Calculated properties

When an O atom (bonded to 1 In and 2 Ga; 2.89 Å from the defect) at an O vacancy holding two H (charge 0; as two H on metals; the missing O was bonded to 3 Ga; nearest metals Ga at 1.9 Å, Ga at 2.0 Å, Ga at 2.1 Å, Ga at 3.7 Å and Ga at 3.9 Å) in amorphous ternary oxide containing indium and gallium in a mole ratio of 1 to 5 is calculated with LAK on r2SCAN geometries (remark: such values missed their lab check; a learned potential made the glass), the quadrupole coupling C_Q of ¹⁷O is 6.66 MHz. When an O atom (bonded to 1 In and 2 Ga; 3.20 Å from the defect) at an O vacancy (charge 0; the missing O was bonded to 3 Ga; nearest metals Ga at 1.6 Å, Ga at 1.7 Å, Ga at 2.3 Å, Ga at 2.9 Å and Ga at 3.1 Å) in amorphous ternary oxide containing indium and gallium in a mole ratio of 1 to 2 is calculated with LAK on r2SCAN geometries (remark: such values missed their lab check; a learned potential made the glass), the quadrupole coupling C_Q of ¹⁷O is 4.21 MHz. When an O atom (bonded to 1 Ga and 2 Zn; 2.79 Å from the defect) at an O vacancy (charge 0; the missing O was bonded to 2 In, 1 Ga and 1 Zn; nearest metals Ga at 1.5 Å, In at 2.1 Å, In at 2.6 Å, Zn at 2.9 Å and Zn at 3.0 Å) in amorphous In-Ga-Zn oxide (In:Ga:Zn = 3:2:1) is calculated with r²SCAN (remark: such values missed their lab check; a learned potential made the glass), the quadrupole coupling C_Q of ¹⁷O is -3.05 MHz and the field-gradient asymmetry η is 0.54. When an O atom (bonded to 2 Ga and 1 Zn; 2.78 Å from the defect) at an O vacancy holding two H (charge 0; as two H on metals; the missing O was bonded to 2 Ga and 1 Zn; nearest metals Zn at 1.7 Å, Ga at 2.3 Å, Ga at 2.3 Å, Zn at 3.4 Å and Ga at 3.4 Å) in amorphous ternary oxide containing gallium and zinc in a mole ratio of 1 to 2 is calculated with r²SCAN (remark: such values missed their lab check; a learned potential made the glass), the quadrupole coupling C_Q of ¹⁷O is 4.94 MHz and the field-gradient asymmetry η is 0.63.